Calculated properties

otherwise H-terminated Ge(001)-(2×1), reaction Ga(C2H5)3(g) → Ga(C2H5)2* + C2H5* (dissociative adsorption) at the two atoms of one dimer (bare Ge and bare Ge), 2.56 nm² cell | r2SCAN+rVV10 | bond distance of the new Ga-Ge bond in the product state 2.44 Å | bond distance of the new C-Ge bond in the product state 1.98 Å